H8N2IBr in P4mm / rev-vdW-DF2 / average volume per atom: 12.4 A^3/atom
SrS (strontium monosulfide), slab cut parallel to the (001) plane, roughly 15 Å in thickness, outermost Sr sites occupied by Pb / HSEsol / ionisation energy: 5.03 eV
ordered Hf0.5Zr0.5NbSe3Te in Pm / r2SCAN+rVV10 / bulk elastic modulus: 37 GPa
YRh2PdGa4 in R-3m / r2SCAN+D3(BJ) / D(E) averaged from about 0.4 eV below to about 0.4 eV above EF: 0.395 states/eV per atom
GdNi4As2 in P42/mnm, (100) surface, 3.6 Å thick film / PBEsol / avg. NN distance rNN: 2.365 Å / z_max − z_min of the slab's atomic positions: 2.936 Å / minimum interatomic distance: 2.252 Å
BaMgAu in P31m, neutral magnesium-on-barium antisite defect, 27 atoms per supercell, pure elements as reference / r2SCAN+SOC (remark: doubtful: it includes the strain energy of another functional's geometry) / ΔEf: 0.71 eV
In4AlAs4Bi in Cm / r2SCAN / average volume per atom: 29.2 A^3/atom
Nb2VIr5 in Amm2 / revTPSS / D(E) averaged from about 0.4 eV below to about 0.4 eV above EF: 0.726 states/eV per atom / spin polarisation of the electronic states near the Fermi level: 6.67 % / highest spin magnetic moment among all atomic sites: 0.771 μB